Relaxed structures from a DFT study of interstitial H near the interface of ZrO2/SiO2 on Si(001)

They can include metastable forms and reference structures, such as a clean host or a free molecule. Learned potentials proposed many of the starting structures, and made any amorphous part.

A periodic cell (H9O260Si244Zr66, charge +1), relaxed in HSE06:
579
Lattice="10.8885 10.8885 0 -10.8885 10.8885 0 1.0815 -0.3679 38.1182" pbc="T T T"
O -8.017 13.599 0.147
O -2.557 8.094 0.223
O 2.858 13.604 0.163
O -2.565 18.988 0.222
Si -1.421 9.251 0.299
Si -6.845 14.726 0.32
Si 4.032 14.73 0.304
Si -1.427 20.145 0.288
Si 2.009 7.052 0.446
Si 1.597 12.609 0.434
Si 2.005 17.934 0.392
Si 1.62 1.708 0.451
Si -3.681 6.962 0.525
Si -6.778 9.375 0.453
Si 4.106 9.382 0.464
Si -3.687 17.854 0.518
Si -1.71 3.56 0.648
Si -3.381 12.675 0.596
Si 7.503 12.673 0.6
Si -1.711 14.453 0.641
Si 0.241 8.143 1.598
Si 2.827 10.939 1.649
Si 0.245 19.028 1.569
Si -8.048 10.926 1.658
Si -2.409 10.894 1.738
Si 8.479 10.893 1.738
Si -5.209 13.656 1.692
Si 5.67 13.662 1.682
Si 3.024 16.34 1.735
Si -2.577 5.374 1.831
Si 3.033 5.441 1.756
Si -5.25 8.181 1.775
Si 5.638 8.184 1.776
Si -2.579 16.267 1.823
Si 0.111 2.747 1.872
Si 0.104 13.641 1.873
Si -1.105 6.781 3.034
Si -9.361 9.523 3.026
Si 1.532 9.533 3.035
Si -6.613 12.258 3.012
Si 4.271 12.262 3.006
Si -1.101 17.675 3.019
Si 1.559 4.142 3.099
Si -6.548 6.788 3.148
Si -3.854 9.561 3.074
Si 7.035 9.563 3.077
Si 1.56 15.038 3.089
Si -1.102 1.281 3.211
Si -3.966 4.097 3.184
Si 4.346 6.793 3.158
Si -1.104 12.173 3.212
Si -3.961 14.991 3.186
Si -7.976 8.18 4.41
Si -2.485 8.157 4.402
Si 2.914 8.183 4.415
Si -5.254 10.907 4.414
Si 5.63 10.909 4.41
Si -7.958 13.618 4.41
Si 2.927 13.623 4.403
Si -2.481 19.045 4.397
Si -2.537 2.699 4.458
Si 0.214 5.477 4.471
Si -10.632 10.828 4.521
Si 0.253 10.833 4.525
Si -2.537 13.588 4.46
Si 0.213 16.369 4.463
Si -5.247 5.458 4.561
Si -5.243 16.346 4.566
Si -1.157 4.081 5.8
Si 4.253 4.074 5.833
Si -3.834 6.827 5.831
Si 1.569 6.837 5.808
Si -6.603 9.534 5.786
Si -1.152 9.49 5.824
Si 4.287 9.537 5.788
Si -3.904 12.246 5.807
Si 6.983 12.245 5.804
Si -9.284 12.25 5.815
Si 1.606 12.256 5.814
Si -1.155 14.973 5.797
Si 4.251 14.962 5.83
Si -3.83 17.717 5.831
Si 1.568 17.725 5.804
Si -1.152 20.378 5.822
Si -2.525 10.88 7.142
Si 8.363 10.879 7.139
Si 0.213 2.72 7.159
Si -2.497 5.441 7.19
Si 2.911 5.466 7.164
Si -5.228 8.184 7.165
Si 0.207 8.151 7.193
Si 5.662 8.185 7.165
Si -7.936 10.898 7.187
Si 2.951 10.9 7.186
Si -5.25 13.61 7.168
Si 0.213 13.612 7.159
Si 5.638 13.611 7.165
Si -2.495 16.33 7.19
Si 2.909 16.354 7.162
Si 0.208 19.039 7.191
Si -1.173 1.355 8.502
Si -3.89 4.076 8.524
Si 1.56 4.108 8.517
Si -6.595 6.804 8.518
Si 4.295 6.805 8.518
Si -9.317 9.522 8.525
Si -3.862 9.541 8.529
Si 1.571 9.524 8.525
Si 7.028 9.541 8.529
Si -1.172 12.245 8.502
Si -3.888 14.965 8.525
Si 1.56 14.998 8.517
Si -1.145 6.8 8.563
Si -6.575 12.26 8.551
Si 4.314 12.261 8.55
Si -1.144 17.689 8.563
Si 2.952 2.779 9.865
Si -5.241 5.441 9.888
Si 0.21 5.436 9.914
Si 5.648 5.441 9.889
Si -7.936 8.175 9.887
Si -2.523 8.172 9.905
Si 2.953 8.176 9.886
Si 8.367 8.171 9.906
Si -5.194 10.906 9.899
Si 0.169 10.864 9.855
Si 5.694 10.907 9.898
Si 11.057 10.863 9.855
Si -2.54 13.591 9.883
Si 8.348 13.591 9.882
Si 2.953 13.668 9.864
Si 0.211 16.325 9.914
Si 1.56 1.374 11.1
Si 1.561 12.263 11.1
Si -1.203 4.08 11.225
Si -3.902 6.811 11.247
Si 1.586 6.816 11.246
Si 6.987 6.811 11.247
Si -6.533 9.528 11.228
Si 4.356 9.528 11.227
Si -1.203 14.969 11.225
Si 1.586 17.704 11.247
Si 4.315 4.101 11.299
Si -1.183 9.534 11.291
Si 9.706 9.534 11.292
Si -3.862 12.242 11.316
Si 7.026 12.242 11.315
Si 4.315 14.989 11.299
Si -7.921 10.97 12.429
Si 2.968 10.97 12.429
Si 0.173 2.649 12.462
Si 0.174 13.538 12.462
Si -2.551 5.46 12.602
Si 2.965 5.513 12.635
Si 0.219 8.17 12.605
Si -2.551 16.348 12.603
Si 2.966 16.401 12.636
Si 0.219 19.058 12.606
Si -5.206 8.174 12.664
Si 5.682 8.174 12.663
Si -2.557 10.845 12.726
Si 8.331 10.845 12.726
Si -5.212 13.615 12.687
Si 5.676 13.615 12.687
Si 1.53 4.04 13.736
Si 1.53 14.928 13.736
Si -9.221 9.601 13.77
Si 1.667 9.601 13.77
Si -1.16 6.815 13.958
Si -6.612 12.201 13.956
Si -1.104 12.208 13.957
Si 4.276 12.2 13.956
Si 9.784 12.208 13.958
Si -1.16 17.703 13.959
Si -6.635 6.916 14.082
Si 4.253 6.917 14.081
Si -3.877 15.008 14.055
Si 7.012 15.009 14.053
Si -3.883 9.475 14.18
Si 7.005 9.475 14.18
Si 2.62 2.518 15.098
Si 0.042 5.177 15.092
Si 2.62 13.406 15.099
Si 0.042 16.065 15.093
Si 0.563 0.183 15.189
Si -2.166 2.967 15.219
Si -7.608 8.776 15.244
Si 3.279 8.775 15.244
Si 0.562 11.072 15.188
Si -2.165 13.853 15.22
Si 5.857 5.764 15.35
Si -5.79 10.4 15.255
Si 5.097 10.4 15.256
Si -5.031 5.763 15.351
Si -2.645 7.843 15.501
Si 8.243 7.843 15.5
O 1.562 1.394 15.63
O 1.563 12.281 15.631
O -1.051 4.083 15.695
O -1.051 14.97 15.696
O -3.824 6.763 15.8
O 7.065 6.763 15.8
H 0.824 5.8 16.183
H 0.824 16.688 16.183
O 3.042 3.327 16.443
O 3.042 14.215 16.443
O 0.321 10.251 16.59
O -2.717 13.092 16.558
O 8.168 13.097 16.558
O 0.322 21.14 16.591
O 2.498 8.659 16.715
H -5.512 10.827 16.656
H 5.376 10.827 16.657
O 2.501 19.549 16.715
O 5.135 5.398 16.764
O 5.139 16.282 16.766
O -1.979 8.099 16.991
O -1.978 18.988 16.99
Si 1.294 9.37 17.561
Si 1.296 20.258 17.561
Si 2.584 3.395 17.99
O -0.845 5.938 18.045
Si 2.583 14.283 17.99
O -4.413 14.433 17.966
O 6.475 14.431 17.978
O -0.847 16.826 18.043
O 1.071 4.007 18.125
Si -3.019 13.618 18.055
Si 7.87 13.618 18.057
O 1.069 14.895 18.122
Si 5.317 4.648 18.172
Si -1.095 7.526 18.236
Si 5.316 15.536 18.176
Si -1.093 18.415 18.234
O 0.342 8.264 18.256
O 0.345 19.15 18.253
O -1.661 3.501 18.533
O -1.662 14.389 18.533
O -8.241 12.805 18.614
O 2.647 12.805 18.614
O 3.826 4.211 18.667
Si -0.384 4.517 18.686
O -8.915 10.27 18.723
O 1.973 10.271 18.721
O 3.825 15.101 18.668
Si -0.385 15.405 18.684
O -3.393 12.407 19.033
O 7.504 12.402 19.031
O -4.958 5.575 19.357
O 5.933 5.572 19.354
Si -8.833 11.654 19.557
Si 2.054 11.654 19.556
O -1.858 7.771 19.678
O -1.853 18.664 19.676
O 0.553 1.251 19.951
O 6.651 10.116 20.05
O 0.551 12.138 19.951
O -4.242 10.117 20.05
O -0.176 4.746 20.266
Si -3.356 11.464 20.327
Si 7.537 11.462 20.327
O -0.175 15.635 20.264
O -1.773 11.144 20.55
O 9.119 11.143 20.556
Si -4.52 5.207 20.873
O -7.958 11.489 20.904
O 2.93 11.489 20.903
Si -4.521 16.095 20.871
Si -0.493 1.031 21.136
Si -0.497 11.919 21.133
O -3.072 4.568 21.16
O -3.073 15.459 21.164
Si -1.69 8.008 21.277
Si -1.685 18.899 21.274
Zr -4.913 8.822 21.359
Zr 5.977 8.822 21.358
O -5.61 15.06 21.513
O 5.281 15.059 21.517
O -4.542 6.672 21.583
O 6.345 6.673 21.578
O -0.523 8.965 21.674
O -3.83 12.131 21.713
O 7.06 12.131 21.712
O -0.521 19.857 21.677
O 3.253 5.778 21.763
O 3.255 16.666 21.767
Zr -1.172 4.479 21.879
Zr -1.169 15.367 21.877
O -0.853 2.418 21.961
O -6.75 8.252 21.991
O 4.137 8.252 21.984
O -0.855 13.306 21.958
O -1.567 6.603 22.134
O -3.042 8.581 22.078
O 7.849 8.579 22.075
O -1.56 17.493 22.13
O 2.845 3.171 22.236
O 2.85 14.059 22.238
Si 3.89 4.384 22.275
O 1.546 7.699 22.257
Si 3.894 15.273 22.28
O 1.548 18.587 22.261
O 0.183 0.299 22.42
O 0.174 11.184 22.418
Si 3.015 7.2 22.475
Si 3.016 18.086 22.481
O -5.496 10.287 22.662
O 5.39 10.289 22.658
Zr -7.76 11.937 22.816
Zr 3.131 11.938 22.814
O 0.39 4.812 23.236
Zr 0.69 9.243 23.209
O 0.39 15.699 23.233
Zr 0.693 20.13 23.214
Zr -3.316 6.645 23.401
O -8.299 9.981 23.374
O 2.587 9.98 23.37
Zr -3.309 17.534 23.391
Zr -4.313 11.765 23.606
Zr 6.578 11.764 23.605
O -6.02 12.83 23.67
O 4.872 12.831 23.673
O 1.607 1.837 23.83
O 1.605 12.722 23.82
O 3.857 4.603 23.931
O -4.423 5.032 23.946
O 3.857 15.491 23.936
O -4.421 15.92 23.938
Zr -0.454 1.561 24.042
O -2.038 4.889 24.024
Zr -0.455 12.449 24.042
O -2.037 15.78 24.02
O 3.341 7.218 24.143
O 5.883 7.625 24.142
O -2.477 12.903 24.097
O 8.413 12.902 24.098
O 3.341 18.104 24.148
Zr 1.852 3.848 24.25
O -5.007 7.624 24.153
Zr -6.45 9.215 24.229
Zr 4.437 9.218 24.224
Zr 1.851 14.733 24.249
Zr -0.472 6.038 24.826
O 0.567 7.851 24.778
O -0.249 10.642 24.847
O 10.637 10.642 24.846
Zr -0.468 16.931 24.821
O 0.569 18.74 24.782
O -2.172 7.452 24.876
O -2.173 18.346 24.867
O -4.655 10.173 24.988
O 6.23 10.173 24.983
Zr 5.038 5.946 25.088
Zr -3.376 14.524 25.138
Zr 7.511 14.524 25.141
Zr 5.029 16.832 25.105
O -7.174 11.215 25.209
O 3.713 11.21 25.204
O 0.11 3.09 25.356
O 0.112 13.971 25.355
O 1.373 5.499 25.557
O -4.318 12.591 25.622
O 6.574 12.587 25.624
O 1.371 16.384 25.556
Zr -6.356 13.092 25.818
Zr 4.532 13.092 25.819
O 2.711 3.044 26.005
O 2.712 13.922 25.993
Zr 2.13 7.335 26.12
O -7.183 8.773 26.139
O 3.706 8.769 26.136
O -5.297 14.918 26.058
O 5.589 14.913 26.063
Zr 2.137 18.214 26.135
O -4.189 6.284 26.46
O 6.694 6.289 26.456
O 3.748 6.031 26.624
O -2.277 9.772 26.636
O 8.604 9.779 26.628
O 3.749 16.927 26.64
O -1.105 6.014 26.711
O -1.113 16.906 26.702
Zr -2.584 7.587 26.885
Zr 8.303 7.596 26.875
Zr -0.361 10.441 26.91
Zr 10.524 10.435 26.91
Zr -4.072 10.66 26.862
Zr 6.812 10.672 26.857
O 1.475 0.799 27.006
O -2.898 3.758 27.043
O 1.283 9.14 27.011
Zr -7.857 10.475 27.035
Zr 3.036 10.475 27.033
O 1.479 11.684 27.01
O -2.898 14.649 27.042
O 1.284 20.032 27.011
O -0.948 1.477 27.168
Zr 0.933 2.74 27.245
O -0.95 12.365 27.171
Zr 0.942 13.629 27.253
O -6.175 11.803 27.474
O 4.716 11.793 27.469
O -4.39 8.844 27.698
O 6.49 8.854 27.697
Zr -4.387 4.92 28.02
Zr -4.379 15.81 28.013
O -0.91 18.844 28.131
O 1.9 6.876 28.181
O -0.905 7.941 28.153
O 1.887 17.768 28.19
O -0.496 3.932 28.34
O -3.621 12.038 28.303
O 7.262 12.036 28.311
O -0.495 14.828 28.328
O 2.239 3.778 28.472
Zr -1.993 13.393 28.541
Zr 8.887 13.386 28.54
O 2.253 14.658 28.451
Zr 3.37 5.477 28.573
O -5.98 14.573 28.6
O 4.915 14.567 28.607
Zr 3.356 16.369 28.637
O -2.855 6.185 28.679
O -2.86 17.079 28.674
Zr -0.925 5.884 28.886
Zr -0.926 16.779 28.871
O -5.682 6.4 28.985
O 5.192 6.409 28.975
O -8.094 9.686 29.021
O 2.802 9.68 29.023
O -0.26 10.343 29.018
O 10.618 10.346 29.018
Zr 0.838 8.526 29.125
Zr 0.831 19.418 29.126
Zr -5.277 12.775 29.34
Zr 5.601 12.778 29.349
O 0.901 1.87 29.538
Zr -5.099 8.329 29.539
Zr 5.772 8.345 29.529
O 0.883 12.78 29.537
O -3.593 14.35 29.56
O 7.304 14.358 29.564
O -5.476 10.493 29.805
O 5.397 10.496 29.817
O -7.15 12.396 30.049
O 3.722 12.406 30.036
Zr 2.345 2.935 30.343
O 0.181 6.962 30.274
O 0.149 17.86 30.26
O -1.653 12.749 30.435
O 9.251 12.759 30.435
Zr 2.339 13.866 30.358
O 2.897 5.152 30.518
O 2.859 16.004 30.519
O -3.497 8.222 30.553
O 7.367 8.231 30.551
Zr -7.269 10.35 30.672
Zr 3.599 10.379 30.677
Zr -0.01 11.386 30.748
Zr 10.878 11.368 30.756
O -1.34 15.522 30.937
O -1.327 4.659 30.962
O 0.927 9.375 31.047
O 0.92 20.264 31.047
O -6.444 8.485 31.067
O 4.438 8.493 31.088
O -5.044 13.4 31.422
O 5.852 13.388 31.419
Zr -2.966 14.14 31.567
Zr 7.922 14.145 31.564
O 1.95 0.887 31.789
O 1.091 3.726 31.818
O 1.95 11.758 31.777
O 1.065 14.58 31.857
Si -3.179 8.419 32.121
Si 7.702 8.431 32.116
O 3.525 3.426 32.245
Si -0.28 4.515 32.168
O 3.526 14.3 32.218
Si -0.304 15.39 32.157
O -3.807 4.938 32.276
Zr 0.264 7.918 32.322
O -3.823 15.832 32.266
Zr 0.266 18.783 32.325
O -1.713 7.865 32.38
O 2.42 18.117 32.437
O -1.728 18.764 32.378
Zr 2.558 5.254 32.468
O 2.437 7.257 32.472
O -3.43 9.962 32.504
O 7.444 9.973 32.505
O -1.018 10.98 32.454
O 9.867 10.972 32.454
Zr 2.521 16.085 32.641
Si -6.051 13.511 32.694
Si 4.834 13.503 32.688
O 0.413 5.835 32.799
O -3.07 12.609 32.806
O 7.839 12.619 32.811
O 0.345 16.724 32.779
O 6.504 7.606 32.943
O -7.663 9.866 32.868
O 3.211 9.862 32.891
O -4.36 7.595 32.951
O 4.731 5.968 33.145
Zr 4.122 8.015 33.135
Si -2.484 11.145 33.108
Si 8.403 11.147 33.111
O -6.635 12.049 33.099
O 4.249 12.03 33.063
Zr -6.816 7.97 33.16
Si -8.133 11.385 33.163
Si 2.741 11.39 33.167
O 4.751 16.851 33.16
O -1.048 3.608 33.299
Si -4.494 5.949 33.295
Si 6.386 5.953 33.286
O -1.099 14.494 33.285
O 5.428 14.203 34.036
O 0.276 8.747 34.126
O -5.466 14.22 34.05
O 0.285 19.609 34.127
O 1.957 0.788 34.505
O 1.918 11.689 34.487
O 2.429 16.12 34.597
O 2.523 5.19 34.696
O -3.684 5.839 34.706
O -2.64 10.97 34.731
O 8.258 10.969 34.732
O -3.704 16.742 34.701
Si -0.9 14.331 34.94
Si -0.886 3.444 34.951
O 3.447 7.645 35.012
O 3.41 18.523 35.005
H 2.878 4.395 35.133
O 0.647 2.891 35.311
O 0.619 13.772 35.297
O -1.627 7.458 35.446
O -2.102 13.399 35.448
O -1.636 18.352 35.441
O 3.436 2.673 35.52
O -1.245 4.911 35.51
O 3.485 13.423 35.525
O 8.816 13.389 35.454
O -1.267 15.798 35.499
Si -0.15 8.152 35.554
Si 1.957 12.838 35.642
Si -5.767 13.692 35.576
Si 5.11 13.683 35.565
Si 2.437 17.361 35.634
Si -0.145 19.029 35.565
Si 1.953 1.925 35.657
Si -2.403 6.055 35.687
Si 2.475 6.559 35.693
O -4.702 12.46 35.709
O 6.21 12.469 35.702
Si -2.41 16.951 35.68
O 0.942 6.984 35.846
Si -3.079 12.138 35.755
Si 7.818 12.138 35.758
O 0.931 17.881 35.917
O -0.061 9.192 36.818
O -5.457 14.688 36.824
O 5.434 14.676 36.818
O -0.091 20.103 36.809
O 1.924 1.212 37.098
O 2.855 5.927 37.124
O 1.881 12.129 37.096
O 2.866 16.795 37.093
O -3.027 5.997 37.18
O -3.039 16.892 37.173
O -2.749 11.685 37.257
O 8.153 11.683 37.258
H -0.16 3.619 37.433
H -5.052 9.585 37.362
H 5.826 9.579 37.362
H -0.16 14.508 37.425
O -6.784 7.883 38.091
O 4.1 7.88 38.107
